Q: What does r2SCAN on HSE06 geometries give for the manganese–phosphorus complex (Mn$_{Ga}$–P$_{N}$) in alpha-gallium(III) nitride (charge +1, spin 3/2, about Cs symmetry)?
A: The summed spin population Σρ(Ga) is 0.12 electrons, the summed spin population Σρ(Mn) is 2.91 electrons, the summed spin population Σρ(N) is 0.08 electrons and the summed spin population Σρ(P) is -0.11 electrons.